* gas-phase reaction Al(C2H5)2Cp → Al(C2H5)(CH2)Cp + CH3: ωB97M-V//PBE0-D3(BJ) (remark: not checked against measurements) ΔHr(T = 298 K) 347.7 kJ/mol
* the gas-phase silylation Si(CH3)3(N(CH3)2) + SiH4 → CH3Si(CH3)2SiH3 + HN(CH3)2: CCSD(T)//ωB97X-D3(BJ) (remark: not checked against measurements) ΔHr(T = 298 K) 66.3 kJ/mol
* gas-phase reaction In(NEtMe) → In(NHMe) + C2H4: ωB97M-V//PBE0-D3(BJ) (remark: not checked against measurements) 298 K reaction enthalpy 82.7 kJ/mol, Gibbs free energy change of the reaction at 298 K and 1 bar 34 kJ/mol, Gibbs free energy change of the reaction at 500 K and 1 bar 0.0 kJ/mol, Gibbs free energy change of the reaction at 700 K and 1 bar -34 kJ/mol
* gas-phase reaction SiHMe3 → SiMe2 + CH4: ωB97M(2)//PBE0-D3(BJ) 298 K reaction enthalpy 221.2 kJ/mol
* gas-phase reaction CHF3 → CF2 + HF: optB88-vdW//PBE0-D3(BJ) (remark: not checked against measurements) ΔHr(T = 298 K) 231.2 kJ/mol
* the gas-phase reaction NH2CH2CH2NH2 → 2 CH2NH2: rev-vdW-DF2//PBE0-D3(BJ) (remark: not checked against measurements) ΔHr(T = 298 K) 292.2 kJ/mol
* gas-phase reaction NH3 → NH2 + H: rev-vdW-DF2//PBE0-D3(BJ) (remark: not checked against measurements) ΔHr(T = 298 K) 451.1 kJ/mol
* the gas-phase reaction Cu(hfac)(vtms) → Cu(hfac) + vtms, hfac: hexafluoroacetylacetonate, vtms: vinyltrimethylsilane, SiC5H12: PBE0-D3(BJ) (remark: not checked against measurements) ΔHr(T = 298 K) 181.5 kJ/mol, ΔS_reaction (T = 298 K, P = 1 bar) 186 J/(mol K)
* the gas-phase reaction WO2F → WO2 + F: rev-vdW-DF2//PBE0-D3(BJ) ΔHr(T = 298 K) 611.9 kJ/mol
* gas-phase reaction Ga(NEtMe)3 + H2S → Ga(NEtMe)2(SH) + HNEtMe: ωB97M-V//PBE0-D3(BJ) (remark: not checked against measurements) 298 K reaction enthalpy -59.6 kJ/mol, Gibbs free energy change of the reaction at 298 K and 1 bar -70 kJ/mol, Gibbs free energy change of the reaction at 500 K and 1 bar -78 kJ/mol, Gibbs free energy change of the reaction at 700 K and 1 bar -86 kJ/mol
* the gas-phase reaction SiCl3(CH2CH2CH3) + Si(NH2)3 → SiCl2(CH2CH2CH3) + SiCl(NH2)3, second reactant: a molecular model of a K centre, which is a threefold Si with an unpaired electron; surface modeled: silicon nitride: ωB97M-V//ωB97X-D3(BJ) (remark: not checked against measurements) ΔHr(T = 298 K) -31.6 kJ/mol, ΔGr at 1 bar and 100 °C -33.3 kJ/mol, ΔGr at 1 bar and 200 °C -34.2 kJ/mol, ΔGr at 1 bar and 300 °C -35.0 kJ/mol, ΔGr at 1 bar and 400 °C -36.0 kJ/mol
* oxidative addition reaction Pt(CH3)2(CO)2 + SiH4 → PtH(SiH3)(CH3)2(CO)2 in the gas phase: PBE0-D3(BJ)//ωB97X-D3(BJ) (remark: the same calculation in ωB97M-V missed its lab check on transition metals' reaction enthalpies) ΔHr(T = 298 K) 25.7 kJ/mol